## YCu4Ga2 [No. 139]
PET-OMat-S (machine-learned potential) results
bulk modulus: 101 GPa

## BaMgRh2N2 [No. 123]
PET-OMAD-S (machine-learned potential) results
bulk modulus: 106 GPa

## CaPt2GaGe [I4mm]
PBEsol results
bulk modulus: 107 GPa

## LuScO4 [No. 8]
SevenNet-0 (machine-learned potential) results
bulk modulus: 118 GPa

## Mg3Nb2O8 [No. 166]
PBEsol results
bulk modulus: 116 GPa

## SrAu2In5 [No. 12]
MACE-MPA-0 (machine-learned potential) results
bulk modulus: 47 GPa

## HfTiSi [No. 189]
PBEsol results
bulk modulus: 153 GPa

## BaAu2SnS2Se2 [No. 5]
r²SCAN results
bulk modulus: 29 GPa

## CaGa2TiO6 [R3]
PBEsol results
bulk modulus: 175 GPa

## Cu2STe [No. 115]
HSE06 results
bulk modulus: 71 GPa

## Ti2CuAl [No. 47]
EAM (force field) results
remark: doubtful: it relaxed to a cell whose proportions differ from the given one's by over 8%
bulk modulus: 102 GPa

## RbBa2SbO [No. 123]
PBEsol results
bulk modulus: 39 GPa